adsorbed CH3I on Al/Sc-terminated Al3Sc(111)
functional: RPBE//rev-vdW-DF2
remark: the same calculation in rev-vdW-DF2 missed its lab check on binding energies
harmonic free energy of adsorption at 10 Pa (200 °C): 0.88 eV
harmonic free energy of adsorption at 10 Pa (300 °C): 1.10 eV
harmonic free energy of adsorption at 10 Pa (400 °C): 1.31 eV

CH3C(CH3)NH adsorbed on Mo(111)
functional: r2SCAN+rVV10//rev-vdW-DF2
remark: the same calculation in rev-vdW-DF2 missed its lab check on binding energies
harmonic free energy of adsorption at 10 Pa (200 °C): -1.00 eV
harmonic free energy of adsorption at 10 Pa (300 °C): -0.72 eV
harmonic free energy of adsorption at 10 Pa (400 °C): -0.44 eV

SiO adsorbed on the Si-terminated TaSi2(10-12) surface
functional: RPBE//rev-vdW-DF2
remark: the same calculation in rev-vdW-DF2 missed its lab check on binding energies
harmonic free energy of adsorption at 10 Pa (200 °C): -0.81 eV
harmonic free energy of adsorption at 10 Pa (300 °C): -0.56 eV
harmonic free energy of adsorption at 10 Pa (400 °C): -0.31 eV

cyclic fragment cyclo[C(CH2CH3)(SiCl3)CHCHCHCH] on the Si-terminated IrSi(011) slab (cell axes b < a < c)
functional: rev-vdW-DF2
remark: this method missed its lab check on binding energies
harmonic free energy of adsorption at 10 Pa (200 °C): -0.30 eV
harmonic free energy of adsorption at 10 Pa (300 °C): 0.03 eV
harmonic free energy of adsorption at 10 Pa (400 °C): 0.36 eV

HiPr-amd adsorbed on Co/Si-terminated CoSi2(110), HiPr-amd: N,N'-diisopropylacetamidine
functional: optB88-vdW//rev-vdW-DF2
remark: the same calculation in rev-vdW-DF2 missed its lab check on binding energies
harmonic free energy of adsorption at 10 Pa (200 °C): -0.23 eV
harmonic free energy of adsorption at 10 Pa (300 °C): 0.10 eV
harmonic free energy of adsorption at 10 Pa (400 °C): 0.43 eV

CH3OH adsorbed on Ni(111)
functional: r2SCAN+rVV10//rev-vdW-DF2
remark: the same calculation in rev-vdW-DF2 missed its lab check on binding energies
harmonic free energy of adsorption at 10 Pa (200 °C): 0.42 eV
harmonic free energy of adsorption at 10 Pa (300 °C): 0.65 eV
harmonic free energy of adsorption at 10 Pa (400 °C): 0.87 eV

adsorbed AlClI2 on the Al-terminated γ-TiAl(110) surface
functional: RPBE//rev-vdW-DF2
remark: the same calculation in rev-vdW-DF2 missed its lab check on binding energies
harmonic free energy of adsorption at 10 Pa (200 °C): 0.07 eV
harmonic free energy of adsorption at 10 Pa (300 °C): 0.34 eV
harmonic free energy of adsorption at 10 Pa (400 °C): 0.61 eV

WOBr_ads on tungsten (110)
functional: r2SCAN+rVV10//rev-vdW-DF2
remark: the same calculation in rev-vdW-DF2 missed its lab check on binding energies
harmonic free energy of adsorption at 10 Pa (200 °C): -5.35 eV
harmonic free energy of adsorption at 10 Pa (300 °C): -5.05 eV
harmonic free energy of adsorption at 10 Pa (400 °C): -4.75 eV